First-principles data

Calculations on Al₇MgCaSr [P4̄m2] (P = 4 GPa) with DFT (r2SCAN) yield a change in volume of -6.099 %.
Calculations on ordered Mg₀.₅Hg₀.₅Te [Pmn2₁] (-0.75% [010] uniaxial strain) with DFT (PBEsol) yield an electron effective mass of 0.07 m_e.